GeBiSbTe3Se, sheet
functional: LAK
remark: doubtful: the cell and its end members may not have kept one structure
mixing enthalpy ΔH<sub>mix</sub> with respect to GeBiSbTe<sub>4</sub> and GeBiSbSe<sub>4</sub> in the same 2D structure: 7.078 meV atom⁻¹